Computed values

Crystal  Space group  Theory  Remark  Top optical phonon [cm-1]
tetragonal Hf3PbBa2O9  P4/mmm  SevenNet-0 (machine-learned potential)  without LO-TO splitting  737